Computed values

r²SCAN gives Zr3RhPt2In2Al (Amm2) an Al-site V_zz of 0.46 ×10²¹ V/m², an asymmetry parameter of the electric field gradient at Al of 0.51, a modulus of the aluminum nuclear quadrupole coupling e²Qq/h of 1.62 MHz and a highest nuclear quadrupole resonance frequency of aluminum of 0.465 MHz.

r²SCAN gives Li2PuSbS4 (No. 10) a Sb-site V_zz of 2.10 ×10²¹ V/m², an asymmetry parameter of the electric field gradient at Sb of 0.54, a modulus of the antimony nuclear quadrupole coupling e²Qq/h of 27.6 MHz and a highest nuclear quadrupole resonance frequency of antimony of 7.89 MHz.

r²SCAN predicts that NaMg4As3 (No. 166) has a Na-site V_zz of -0.118 ×10²¹ V/m², an asymmetry parameter of the electric field gradient at Na of 0.00, a modulus of the sodium nuclear quadrupole coupling e²Qq/h of 0.297 MHz and a highest nuclear quadrupole resonance frequency of sodium of 0.148 MHz.

r²SCAN predicts that KAcCu2H6 (C2/c) has a K-site V_zz of 0.91 ×10²¹ V/m², an asymmetry parameter of the electric field gradient at K of 0.25, a modulus of the potassium nuclear quadrupole coupling e²Qq/h of 1.32 MHz, a highest nuclear quadrupole resonance frequency of potassium of 0.667 MHz, an Ac-site V_zz of -26.7 ×10²¹ V/m² and an asymmetry parameter of the electric field gradient at Ac of 0.30.

r²SCAN gives PbZr(BO3)2 (No. 167) a B-site V_zz of 2.71 ×10²¹ V/m², an asymmetry parameter of the electric field gradient at B of 0.00, a modulus of the boron nuclear quadrupole coupling e²Qq/h of 2.66 MHz, a highest nuclear quadrupole resonance frequency of boron of 1.33 MHz, an O-site V_zz of -5.10 ×10²¹ V/m² and an asymmetry parameter of the electric field gradient at O of 0.96.

r2SCAN+rVV10 gives C14H8Cl2N2O (P-1) an O-site V_zz of 16.8 ×10²¹ V/m², an asymmetry parameter of the electric field gradient at O of 0.20, a modulus of the oxygen nuclear quadrupole coupling e²Qq/h of 10.4 MHz and a highest nuclear quadrupole resonance frequency of oxygen of 3.09 MHz.

r²SCAN gives Ba2Sr(BO3)2 (No. 166) an O-site V_zz of -4.98 ×10²¹ V/m², an asymmetry parameter of the electric field gradient at O of 0.77, a modulus of the oxygen nuclear quadrupole coupling e²Qq/h of 3.09 MHz and a highest nuclear quadrupole resonance frequency of oxygen of 0.847 MHz.

r2SCAN+rVV10 gives K2NaIn3I6 (No. 12) a K-site V_zz of 0.31 ×10²¹ V/m², an asymmetry parameter of the electric field gradient at K of 0.45, a modulus of the potassium nuclear quadrupole coupling e²Qq/h of 0.456 MHz, a highest nuclear quadrupole resonance frequency of potassium of 0.235 MHz, a Na-site V_zz of -0.51 ×10²¹ V/m² and an asymmetry parameter of the electric field gradient at Na of 0.15.